Calculated properties

At the rVV10 level, a sheet of ZnPS3 (R-3) (1 layer) shows a cleavage energy of 0.34 J/m^2.

At the DFT-LDA level, a Sb substitutional on Si (Sb_Si) (site 6 of 14) in triclinic GeSi7 (P1) (1 in 28) (remark: doubtful: it includes the strain energy of another functional's geometry) shows a ΔE_sub of 0.85 eV.

At the rVV10 level, Nb2Pt2S6TeSe (Cm) shows a vL (polycrystal) of 3.590 km/s, a transverse elastic wave velocity in the polycrystal of 2.034 km/s and an elastic-constant Debye temperature TD of 243.7 K.

According to r²SCAN, orthorhombic Zn2CuRh3 (Cmmm) has a calculated VBM–CBM gap of 0.00 eV.

At the r²SCAN level, a Hg substitutional on Cu (Hg_Cu) in tetragonal Bi3Hf2Cu (P-4m2) (1 in 4) shows a cell length a of 4.057 angstrom, a c-axis length of 8.738 angstrom, an average nearest-neighbor distance at the 8-coordinate dopant site of 3.052 angstrom and a relative change in mean atomic volume of 1.831 %.

According to GGA-PBEsol, a Cd substitutional on Al (Cd_Al) in trigonal Sn2Al3CoSc3 (P31m) (1 in 9) has a mean density of states in a window of roughly ±0.4 eV centred on EF of 0.404 states/eV per atom.

At the MACE-MPA-0 (machine-learned potential) level, Bi substituting for Sb in Ba2ScSbO6 (Fm-3m) (1 in 4) shows a ΔE_sub of 2.70 eV.

According to vdW-DF, the (10-11) surface plane of rhombohedral In2Te3 (R-3c) (9.2 Å film) has an ionization potential (IP) of 5.41 eV.

At the r²SCAN level, a W substitutional on Mo (W_Mo) in tetragonal Ir2MoMg (P4/mmm) (1 in 8) shows a cell length a of 2.864 angstrom, a c-axis length of 7.266 angstrom, an average nearest-neighbor distance at the 12-coordinate dopant site of 2.751 angstrom and a relative change in mean atomic volume of 0.099 %.

At the HSE level, the (001) surface plane of orthorhombic InPdSr (Pnma) (4.2 Å film) shows a calculated VBM–CBM gap of 0.00 eV.

At the r2SCAN+rVV10 level, NiTi2O5 (Cmcm) shows a largest local spin magnetic moment μ_spin of 1.650 μ_B.

According to MGGAC, orthorhombic PtNi4Co2Mn (Fmm2) has a calculated VBM–CBM gap of 0.00 eV.

According to GGA-PBEsol, a neutral Sr-on-Cs antisite (14-fold site) in Cs2Sr2AsSb (P4mm) (24-atom cell, from the pure elements) has an E_form of 0.82 eV.

According to HSE, a neutral Ir vacancy defect (Vac_Ir) (site 1 of 2) in tetragonal Al2NiIr2MnTi2 (P-4m2) (32-atom cell, from the pure elements) (remark: doubtful: it includes the strain energy of another functional's geometry) has an E_form of 4.04 eV.

At the r2SCAN+D3(BJ) level, a Pb substitutional on Zr (Pb_Zr) in 1T-ZrTe2 (P-3m1) (1 in 9) shows a cell length a of 4.039 angstrom, a c-axis length of 6.640 angstrom, an average nearest-neighbor distance at the 6-coordinate dopant site of 3.098 angstrom and a relative change in mean atomic volume of 1.472 %.

At the vdW-DF-cx level, a Pb substitutional on Tl (Pb_Tl) in rhombohedral TlRbI2 (R-3m) (1 in 7) shows a calculated width of the largest electronic gap close to EF of 2.432 eV and a calculated energy of the lowest unoccupied state relative to the highest occupied state of 0.283 eV.

At the r²SCAN level, a Hf substitutional on Ti (Hf_Ti) in cubic CuMoTiZr (F-43m) (1 in 8) shows a mean density of states in a window of roughly ±0.4 eV centred on EF of 0.731 states/eV per atom.

According to r²SCAN, hexagonal MnBa3N3 (P6_3/m) has a ΔEf of -0.83 eV atom⁻¹.

According to GGA-PBEsol, a neutral O vacancy defect (Vac_O) in tetragonal Sn2Ti2Sc2O (I4/mmm) (35-atom cell, from the pure elements) has an E_form of 5.62 eV.

At the HSEsol level, the (100) surface of ZnAlNO (Pca21) (5.5 Å film) shows a calculated minimum vertical band gap of 3.301 eV.

At the EAM (force field) level, MgPt4Pd4 (I4/mmm) shows a C44 of 73.41 GPa, a ν (Hill average) of 0.381, a vL (polycrystal) of 4.136 km/s, a transverse elastic wave velocity in the polycrystal of 1.813 km/s and an elastic-constant Debye temperature TD of 246.0 K.

At the HSE level, the (001) surface plane of orthorhombic AgAu (Pmma) (10.0 Å film) shows a calculated VBM–CBM gap of 0.00 eV.

At the mBEEF level, the (010) surface plane of orthorhombic Ag2BaTe2 (Pnma) (9.2 Å film) (remark: doubtful: it includes the strain energy of another functional's geometry) shows a specific surface energy of 0.33 J/m^2.

According to GGA-PBEsol, the (11-20) surface plane of hexagonal AgBaSi (P6_3/mmc) (6.6 Å film) has a mean density of states in a window of roughly ±0.2 eV centred on EF of 0.847 states/eV per atom.